Computed values

ordered W0.5Mo0.5O3, freestanding sheet, +1.6% biaxial strain in its plane; PET-OMat-S (machine-learned potential); strain energy 6.587 meV atom⁻¹; avg. in-plane σ_2D (tension > 0) 3.517 N/m
Ti2CN (space group #123), +1% uniaxial strain along [100]; GFN1-xTB (tight binding); strain energy 1.062 meV atom⁻¹; uniaxial stress (tension positive) 3.113 GPa
NiAuSn8 (space group #21), -2.4% biaxial strain in the (100) plane; SevenNet-l3i5 (machine-learned potential); strain energy 4.458 meV atom⁻¹; mean in-plane normal stress in the tension-positive convention -1.233 GPa
Ta2NbSi6 (space group #21), -0.5% biaxial strain in the (001) plane; CHGNet 0.3.0 (machine-learned potential); strain energy 0.548 meV atom⁻¹; mean in-plane normal stress in the tension-positive convention -0.909 GPa
stannite CZTSe, -0.8% uniaxial strain along [100]; DFT (r2SCAN); strain energy 0.215 meV atom⁻¹; uniaxial stress (tension positive) -0.346 GPa
PbSnSeTe (space group #123), -1.5% uniaxial strain along [100]; DFT (r2SCAN); strain energy 1.248 meV atom⁻¹; uniaxial stress (tension positive) -0.837 GPa
ζ′-Au5Sn, -3% uniaxial strain along [1-100]; PET-OMat-S (machine-learned potential); strain energy 1.806 meV atom⁻¹; uniaxial stress (tension positive) -1.195 GPa
GaSbBr6, freestanding sheet, +3% biaxial strain in its plane; PET-MAD-S 1.6 (machine-learned potential); strain energy 7.462 meV atom⁻¹; avg. in-plane σ_2D (tension > 0) 0.756 N/m
MgZn2O3 (space group #12), +1.5% biaxial strain in the (001) plane, other dimensions held; DFT (PBEsol); strain energy 5.140 meV atom⁻¹; mean in-plane normal stress in the tension-positive convention 5.916 GPa
layered lithium nickel oxide (space group #166), -0.8% biaxial strain in the (0001) plane; PET-OMat-S (machine-learned potential); strain energy 1.029 meV atom⁻¹; mean in-plane normal stress in the tension-positive convention -2.398 GPa
InGa6AlN8 (space group Cm), +3% uniaxial strain along [100], other dimensions held; PET-OMAD-S (machine-learned potential); strain energy 10.56 meV atom⁻¹; uniaxial stress (tension positive) 9.396 GPa
Co3NiSi4 (space group #146), +1.5% biaxial strain in the (0001) plane; GFN1-xTB (tight binding); strain energy 3.867 meV atom⁻¹; mean in-plane normal stress in the tension-positive convention 3.260 GPa
rock-salt vanadium monoxide, +3% biaxial strain in the (110) plane, other dimensions held; MACE-MPA-0 (machine-learned potential); strain energy 20.91 meV atom⁻¹; mean in-plane normal stress in the tension-positive convention 10.77 GPa
Mo2ReS5Se, sheet, -0.8% biaxial strain in its plane; CHGNet 0.3.0 (machine-learned potential); strain energy 2.006 meV atom⁻¹; avg. in-plane σ_2D (tension > 0) -1.281 N/m
ordered LiGa0.5Al0.5O2 (space group #7), +3% biaxial strain in the (001) plane; MACE-MPA-0+D3(BJ) (machine-learned potential); strain energy 10.19 meV atom⁻¹; mean in-plane normal stress in the tension-positive convention 4.986 GPa
Mo3SSe3Te2, freestanding sheet, +0.5% biaxial strain in its plane; DFT (PBEsol); strain energy 0.548 meV atom⁻¹; avg. in-plane σ_2D (tension > 0) 0.654 N/m